{"compound": "α-cristobalite SiO2 (101) slab, NH2 coverage 4.9 nm⁻²", "system": "etch step (*O)SiF3 + HF(g) + H2O(g) → *OH + H2O(g) + SiF4(g) (HF breaking the last Si-O back bond, with H2O as the proton's relay; once the site has reacted with 2 HF), 1.63 nm² cell", "method": "r2SCAN+rVV10", "remark": "this method missed its lab check on barriers; a better way to the gas may need less; a higher saddle may lie on the way; a lower path may exist; a proton is already shared or passed in the adsorbed state; the saddle covers only a later part of the step; the surface is metastable, as it has a lower form", "effective barrier (largest energy rise from an earlier to a later state along the pathway, including desorption) [eV]": 1.45}
{"compound": "N diffusing outward at the Ru(10-11) surface", "system": "1.5 N atoms/nm², from its most stable site 2.15 to 4.3 Å deep to that up to 2.15 Å deep", "method": "RPBE on rescaled rev-vdW-DF2 geometries", "remark": "the same calculation in rev-vdW-DF2 missed its lab check", "ZPE-uncorrected overall barrier [eV]": 1.09}
{"compound": "outward migration of nitrogen at the Ni/Si-terminated (010) surface of NiSi", "system": "axes b < a < c, the most weakly bound atom of an adsorbed layer of 10.4 N atoms/nm² (6 per cell), with the others left on the surface, from its most stable site up to 2.15 Å deep to that on the surface", "method": "r2SCAN+rVV10 on rescaled rev-vdW-DF2 geometries", "remark": "not checked against measurements; a host atom moved far off its site; metastable, as a structure with a displaced host atom lies lower; a lower route may have been missed; a lower minimum on the inner side makes the barrier from there higher; the saddle leads to a state with a displaced host atom", "ZPE-uncorrected overall barrier [eV]": 0.91}
{"compound": "CuCl(110) surface", "system": "ligand transfer Cl* + BBr3 → Br* + BClBr2, which hands Br to a top Cu atom (originally bonded to 3 Cl), 1.60 nm² cell", "method": "RPBE//r2SCAN+rVV10", "remark": "r2SCAN+rVV10 missed its lab check on barriers; includes a rearrangement after desorption; the ligand ends on another atom; the whole slab distorted, so it may not be the real surface", "overall activation energy with desorption included, taken as the largest climb from any state to a later one [eV]": 0.89}
{"compound": "hydroxylated α-Al2O3(0001), with 15.3 bridging OH per nm²", "system": "reaction O-H* + SiH2Cl2 → O-SiH2Cl* + HCl (first ligand exchange), 1.37 nm² cell", "method": "ωB97M-V//r2SCAN+rVV10", "remark": "r2SCAN+rVV10 missed its lab check on barriers; the path ends above the lowest product, and the step's own rise may be far lower", "overall reaction barrier, maximum energy rise from any state to a subsequent state, including product desorption [eV]": 0.60}
{"compound": "bulkward diffusion of O at C54-phase TiSi2(131) (Si/Ti termination)", "system": "axes a < b < c, 1.4 O atoms/nm², from its most stable site on the surface to that up to 2.15 Å deep", "method": "rev-vdW-DF2", "remark": "not checked against measurements", "ZPE-uncorrected overall barrier [eV]": 2.19, "zero-point vibrational energy (ZPVE) correction to the barrier height [eV]": -0.02, "pre-exp. factor (300 °C) [s⁻¹]": 7.3e+12}
{"compound": "LiF(100) surface", "system": "ligand transfer F* + Hhfac → hfac* + HF, which hands hfac to a top Li atom (originally bonded to 5 F), 1.18 nm² cell", "method": "RPBE//r2SCAN+rVV10", "remark": "r2SCAN+rVV10 missed its lab check on barriers; a higher saddle may lie on the way; a lower path may exist; no saddle was found; the barrier may be largely the molecule's release from another site; the product has a lower form", "overall activation energy with desorption included, taken as the largest climb from any state to a later one [eV]": 1.64}
{"compound": "MgF2(110) surface", "system": "ligand transfer F* + GeCl4 → Cl* + GeFCl3, which hands Cl to a top Mg atom (originally bonded to 5 F), 1.58 nm² cell", "method": "ωB97M-V//r2SCAN+rVV10", "remark": "r2SCAN+rVV10 missed its lab check on barriers; the ligand ends on another atom; the products lie above the transition state; the saddle covers only part of the step", "overall activation energy with desorption included, taken as the largest climb from any state to a later one [eV]": 1.16}